First-principles data

Q: What does rev-vdW-DF2 give for H2O on Ru(0001) with 1.3 hfac nm⁻² preadsorbed (1.59 nm² cell, hfac: hexafluoroacetylacetonate)?
A: The net Bader charge on the adsorbate is 0.10 e, the work function change on adsorption is -0.14 eV and the highest harmonic wavenumber of the adsorbate is 3341 cm-1.

Q: What does r2SCAN molecular dynamics give for one impact of a neutral 25 eV Xe atom on Cl-terminated Si0.5Ge0.5(100)-(2×1) (one Cl per dimer atom) (incident along the normal, on a line that passes 0.53 Å from Cl 2.0 Å above the top and 1.22 Å from Ge at the top, slab at 0 K, depths below the host's highest atom, negative above it) (remark: one trajectory, not a mean)?
A: The kinetic energy of the projectile (at 97.4 fs) is 3.01 eV, the kinetic energy of the projectile (at 255.9 fs) is 0.43 eV, the kinetic energy of the projectile (at 423.9 fs) is 0.83 eV, the kinetic energy of the projectile (at 546.9 fs) is 1.76 eV and the kinetic energy of the projectile (at 693.9 fs) is 2.00 eV.

Q: What does r2SCAN+rVV10 give for the reaction O-GeCl3* + H2O → O-GeCl2(OH)* + HCl (co-reactant's ligand exchange; following O-H* + GeCl4 → O-GeCl3* + HCl; the grafted Ge is bonded to one O of the surface) on SiO2(101) (α-cristobalite, 4.9 single silanols/nm²) (1.63 nm² cell)?
A: The length of the new Ge-O bond in the product is 1.75 Å and the length of the new H-O bond in the product is 0.97 Å.

Q: What does r2SCAN on HSE06 geometries give for Ga on the Si site neighboring Ti on the Si site in 4H-silicon carbide in P6_3mc, #186 (4H polytype, charge 0, spin 1/2, on the hexagonal site of Si and the quasi-cubic site of Si, about Cs symmetry, nucleus: Si with 4 C at 1.86 to 1.89 Å, 1.86 Å from the atom with the most spin, mean of 2 alike) (remark: probably depends on the cell's size; the isotropic part lacks core polarization)?
A: The isotropic ²⁹Si hyperfine coupling a is 9.21 MHz and the axial ²⁹Si hyperfine coupling b (A∥ = a + 2b) is 0.19 MHz.

Task: estimate the PBEsol on HSE06 geometries result for Rh on the Ga site in IGZO in P2/m, #10 (Ga and Zn ordered in rows, charge 0, spin 1, about Cs symmetry, nucleus: Zn with 4 O at 1.97 to 1.99 Å, 3.36 Å from the atom with the most spin, mean of 2 alike).
Answer: quadrupole coupling eQVzz/h of ⁶⁷Zn 5.79 MHz and net spin on the atom (in its Voronoi cell) 0.015 electrons

Q: What does ωB97X-D3(BJ) give for the product adduct Sb(N(CH3)2)2I···HN(CH3)2 of the gas-phase protolysis of Sb(N(CH3)2)3 by HI (singlet)?
A: The entropy at 298 K and 1 bar relative to the separated reactants is -133.8 J/(mol K) and the total Hirshfeld charge on the first reactant's atoms is 0.07 e.

Q: What does ωB97X-D3(BJ) give for the transition state of the gas-phase silylation Cu(dmap)2 + Si2H6 → Cu(SiH3)(dmap) + SiH3OCH(CH2N(CH3)2)(CH3) (doublet path; dmap: 1-dimethylamino-2-propoxide)?
A: The Cu-O distance (breaking bond) is 1.98 Å, the Cu-O Mayer bond order (breaking bond) is 0.71, the Si-Si distance (breaking bond) is 2.53 Å, the Si-Si Mayer bond order (breaking bond) is 0.69, the Cu-Si distance (forming bond) is 2.52 Å and the Cu-Si Mayer bond order (forming bond) is 0.41.

Task: estimate the DFT-HSE06 result for interstitial hydrogen near the interfaces of SiO2 with the two polar faces of 4H-SiC (model 3) (1.7 Å into the 4H-SiC from interface 1, the Si face, (0001), of 4H-SiC against SiO2, bonded to 1 C at charge +1, bonded to 3 Si at charge -1) (remark: one site in one model).
Answer: net spin moment (charge state -1) 0.00 μB, length of the H atom's shortest bond, to Si (charge state -1) 1.781 Å and intrinsic atomic orbital (IAO) charge of the H atom (charge state -1) -0.31 e

Task: estimate the optB88-vdW//rev-vdW-DF2 result for SiH3Cl adsorbed on the CH3-precovered Si-terminated TaSi2(10-12) surface (7.9 CH3/nm²) (1.53 nm² cell) (remark: the same calculation in rev-vdW-DF2 missed its lab check on clean surfaces; the surface itself rearranges; an adsorbed state may be short-lived; it may split as it lands; the layer has a lower arrangement that the search missed).
Answer: adsorption energy (negative if bound) -0.24 eV and change in adsorption energy from the clean surface (positive if weaker) 0.57 eV

Q: What does r2SCAN+rVV10 give for one Sr adatom on free-standing monolayer 1H-MoS2 carrying a columnar O double substitution of S (remark: this method missed its lab check; may not be converged)?
A: The binding energy (at its deepest site, against the free atom, positive if bound) is 2.68 eV, the energy relative to the free atom (at the transition state for passing through) is 4.68 eV, the energy relative to bulk Sr (at its deepest site) is -0.70 eV, the energy relative to bulk Sr (at the transition state for passing through) is 6.66 eV, the energy relative to an adatom on the pristine sheet (at its deepest site) is -0.92 eV and the energy relative to an adatom on the pristine sheet (at the transition state for passing through) is 6.44 eV.

Q: What does rev-vdW-DF2 give for the reaction cyclo[CCCH2CCHCHCHCH]* → CH2CCHCHCHCHCC* on Al/Cu-terminated θ-CuAl2(101)?
A: The C-C distance in the transition state (breaking bond) is 2.44 Å, the magnitude of the transition state's imaginary frequency (rigid slab) is 221 cm-1, the net Bader charge on the adsorbate in the transition state is -1.80 e and the zero-point correction to the forward barrier is -0.09 eV.

Task: estimate the PBEsol (partly with r2SCAN force constants) + T-matrix and Boltzmann transport result for H on the N site in beta-silicon nitride in P6_3/m, #176 (2c (on the threefold axis) N site, charge -2, H relaxed off the site, like an interstitial beside a vacancy, no free-carrier scattering, 1e20 defects/cm³) (remark: the same calculation in r2SCAN missed its lab check on dopants that give free carriers; the defect's scattering is probably a little low; this method makes the pure crystal's conductivity far too high; rough, as an atom is too loosely held to be harmonic).
Answer: lattice thermal conductivity at 300 K (perpendicular to c) 59.9 W/(m K) and lattice thermal conductivity at 300 K (along c) 114 W/(m K)

Q: What does rev-vdW-DF2 give for 2-atom Nb cluster on CH3-covered Si(111) with full coverage of one CH3 on each top-layer Si atom (unreacted with the surface) (remark: the same calculation in r2SCAN+rVV10 missed its lab check; rests on an intact structure that is metastable against reacting with the surface)?
A: The energy of the heaped or upright form less the flat-lying form is 0.24 eV.

Task: estimate the ωB97M-V//ωB97X-D3(BJ) result for the gas-phase dissociative electron attachment e⁻ + LaCl3(thf) → LaCl2(thf) + Cl⁻ (thf: tetrahydrofuran) (remark: not checked against measurements).
Answer: thermochemical threshold energy at 0 K 2.12 eV

Task: estimate the RPBE result for a single iron adatom on a bare ZrN(100) surface (remark: the same calculation in r2SCAN+rVV10 missed its lab check on metal adatoms; the program warned about an electronic state).
Answer: adsorption energy from the free atom (negative if bound) -2.345 eV

Q: What does HSE06 ΔSCF on r2SCAN geometries give for Ir on the Ti site in antiferrodistortive strontium titanate (charge -1, atom: Sr with 12 O at 2.67 to 2.86 Å and 1 Ir at 3.38 Å, 3.4 Å from the defect) (remark: such values missed their lab check, which had only other elements)?
A: The core-level Sr 3d binding-energy shift (relative to the perfect crystal) is 0.10 eV.

Q: What does r2SCAN on HSE06 geometries give for Mo on In's site next to interstitial F in bixbyite In2O3 in Ia-3 (charge +1, spin 1/2, on the In site with 6 O at a mean 2.19 Å, about C1 symmetry, nucleus: F with 1 Mo at 2.07 Å, 2 In at 2.21 to 2.37 Å and 2 O at 2.30 to 2.36 Å, part of the defect, 2.07 Å from the atom with the most spin)?
A: The net spin on the atom (in its Voronoi cell) is 0.020 electrons.

Task: estimate the LDA on r2SCAN+rVV10 geometries result for a freestanding HfO2 membrane with (001) faces and 6 cation layers, derived from the polar oIII polymorph (Pca2_1) (polar axis c, 1×2 cell, with 2 × (OH⁻ added on the positive face and H⁺ added on the negative face), doped with 1 Mg for Hf and 1 O vacancy per 52 Å² cell, dopants in the middle layers) (remark: not checked against measurements; the doped film is only metastable; includes a lasting rearrangement of the host; includes a rearrangement of a face; sensitive to the arrangement of H; its sign can depend on which middle layer the dopants took).
Answer: change on doping in the vacuum-level step (polarization's positive face minus polarization's negative face) -1.27 eV

Q: What does r2SCAN+rVV10 give for a germanium dangling bond with two Si back-bonds and one Ge back-bond near the SiO2/Si0.75Ge0.25(001) interface, Si0.75Ge0.25 relaxed (1.4 Å into the Si0.75Ge0.25 from interface 1, total charge 0, reaction: Ge• + H2 → Ge-H + H) (remark: one path at one site in one model; the same calculation in HSE06 missed its lab check)?
A: The reaction energy from separated reactants to separated products is 1.56 eV.

Q: What does PBEsol on HSE06 geometries give for Ga on Al's site next to Hf on Al's site in wurtzite AlN in P63mc (charge 0, spin 1/2, about C1 symmetry, nucleus: N with 4 Al at 1.87 to 1.90 Å, 3.56 Å from the atom with the most spin) (remark: the sign means little, as η is near 1)?
A: The quadrupole coupling eQVzz/h of ¹⁴N is 0.10 MHz.

Task: estimate the HSE06 (relaxed in HSE06) result for fluorine substituting for oxygen in amorphous gallium zinc oxide with Ga:Zn = 1:5 (at an O site originally bonded to Zn at 1.89 Å, Zn at 1.94 Å, Zn at 1.96 Å, Zn at 2.19 Å) (remark: a learned potential made the glass; not checked against measurements; one site in one model).
Answer: Fermi level, counted upwards from the conduction band minimum, at which the ion takes two electrons and parts into a neutral O vacancy and a distant ion (charge +1) 0.00 eV

Task: estimate the HSE06 ΔSCF on r2SCAN+rVV10 geometries result for a C atom (bonded to 3 H and C; C-C 1.49 Å) of intact adsorbed acetylacetone (enol) on fluorinated anatase TiO2 (101), terminal F density 5.2 nm⁻², bridging F density 5.2 nm⁻² (coverage 0.86 per nm²) (remark: its lab check passed, but had no case like this; a bond of the surface opens).
Answer: core-level C 1s binding energy (from the vacuum level of the adsorbate-free surface, calibrated to one measured line) 291.71 eV

Q: What does DFT-HSE06 give for a N antisite on the O site neighboring an O antisite on the N site in sinoite (disilicon dinitride oxide) (charge -1, spin 1/2, about C1 symmetry, nucleus: O with 2 Si at 1.61 to 1.63 Å, 1.61 Å from the atom with the most spin) (remark: this charge is never the stable one)?
A: The principal ¹⁷O hyperfine value (smallest in size) is -20.8 MHz, the principal ¹⁷O hyperfine value (middle in size) is -22.0 MHz, the principal ¹⁷O hyperfine value (largest in size) is -65.4 MHz and the core-polarization part of the isotropic ¹⁷O hyperfine coupling is 11.4 MHz.

Task: estimate the DFT-HSE06 result for a missing O atom near the interface of noncrystalline Al2O3 with the β-Ga2O3(-201) surface (1.4 Å into the amorphous Al2O3 from interface 1, at a site bonded to 3 Al) (remark: one site in one model; a metastable level; this method missed its lab check; includes rebonding).
Answer: vertical level above valence band of β-Ga2O3 (charge +1 to 0) 4.82 eV, relaxation energy after the vertical transition (charge +1 to 0) 1.32 eV, vertical level above valence band of β-Ga2O3 (charge 0 to +1) 1.89 eV, relaxation energy after the vertical transition (charge 0 to +1) 1.60 eV and mass-weighted displacement ΔQ between the charge states (+1/0) 5.2 amu^½ Å